Computed values

| compound | system | method | remark | result |
|---|---|---|---|---|
| substrate-free cubic CeO2 film (Fm-3m fluorite phase, (110) orientation, 8 cation layers) | surface peroxide formed by adding 2 O to each face of the 42 Å² cell | r²SCAN+rVV10 | the same calculation in HSE06 missed its lab check; the k-mesh can miss a band edge | ionisation energy (from the bulk band edge, mean of both faces) 6.79 eV |
| a free-standing (100) film of 6 cation layers cut from rutile (P42/mnm) TiO2 | 2×2 cell, with 3 H2O taken up on each face per 54 Å² cell | r²SCAN+rVV10 | not checked against measurements; sensitive to the arrangement of H; the k-mesh can miss a band edge | ionisation energy (mean of both faces) 6.69 eV; electron affinity (mean of both faces) 4.17 eV; calculated band gap (counting any surface states) 2.52 eV |
| freestanding (111)-oriented HfO2 thin film 8 cation layers thick, cut from the ferroelectric orthorhombic Pca2_1 phase | polar axis along c, 4 O per surface replaced by 2 F each, per 45 Å² cell | one-shot HSE06 on r²SCAN+rVV10 orbitals and geometries | this method missed its lab check; the k-mesh can miss a band edge | ionisation energy (from the bulk band edge, polarization's positive face) 8.56 eV; ionisation energy (from the bulk band edge, polarization's negative face) 10.92 eV |
| isolated slab with 8 metal-atom layers built from bulk antipolar Pbca ZrO2 in the (011) orientation | indexed in a 10.1 × 5.3 × 5.1 Å basis, double-sided H2O adsorption, 6 per side per 74 Å² cell | one-shot HSE06 on r²SCAN+rVV10 orbitals and geometries | this method missed its lab check; sensitive to the arrangement of H; the k-mesh can miss a band edge | ionisation energy (from the bulk band edge, mean of both faces) 6.75 eV |
| freestanding Hf0.5Zr0.5O2 membrane with (110) faces and 8 cation layers, derived from the monoclinic P21/c polymorph | ordered in alternate Hf and Zr planes, 1×2 simulation cell, zero adsorbate coverage | one-shot HSE06 on r²SCAN+rVV10 orbitals and geometries | not checked against measurements; the k-mesh can miss a band edge | ionisation energy (face with the higher vacuum level) 6.72 eV; ionisation energy (face with the lower vacuum level) 6.67 eV; electron affinity (face with the higher vacuum level) 1.49 eV; electron affinity (face with the lower vacuum level) 1.44 eV; calculated band gap (counting any surface states) 5.23 eV |
| a free-standing (10-10) film of 5 cation layers cut from wurtzite (P63mc) AlN | bare | one-shot HSE06 on r²SCAN+rVV10 orbitals and geometries | this method missed its lab check; the k-mesh can miss a band edge | ionisation energy (from the bulk band edge, mean of both faces) 6.97 eV |
| free-standing α-Al2O3 in the corundum structure (R-3c, (11-20) slab, thickness = 6 cation layers) | indexed with a = 4.8 Å, b = 4.8 Å, c = 13.0 Å, 1 × (O → 2 F) per 36 Å² surface cell on each side | one-shot HSE06 on r²SCAN+rVV10 orbitals and geometries | not checked against measurements; the k-mesh can miss a band edge | ionisation energy (mean of both faces) 8.98 eV; electron affinity (mean of both faces) 2.62 eV; calculated band gap (counting any surface states) 6.36 eV |
| free-standing (01-11) film of 3 cation layers cut from hexagonal (P-3m1) La2O3 | indices based on a 3.9 × 3.9 × 6.1 Å unit cell, bare surfaces | r²SCAN+rVV10 | not checked against measurements; the k-mesh can miss a band edge | ionisation energy (mean of both faces) 5.01 eV; electron affinity (mean of both faces) 1.23 eV; calculated band gap (counting any surface states) 3.79 eV |
| slab model of the tetragonal Hf0.5Zr0.5O2 (101) surface (P42/nmc, free-standing, 6 cation layers) | indexed on a 3.6 × 3.6 × 5.2 Å cell, Hf and Zr in alternate planes, bare, doped with 1 Si for Hf per 45 Å² cell, dopants in the outermost cation layer | one-shot HSE06 on r²SCAN+rVV10 orbitals and geometries | not checked against measurements; the doped film is only metastable; the k-mesh can miss a band edge | ionisation energy (face near the dopants) 8.23 eV; ionisation energy (far face) 7.37 eV; electron affinity (face near the dopants) 3.19 eV; electron affinity (far face) 2.33 eV; calculated band gap (counting any surface states) 5.04 eV |